monoclinic Tc<sub>4</sub>Os<sub>3</sub>Al in C2/m, no spin; r²SCAN; formation energy from the elements -0.1 eV atom⁻¹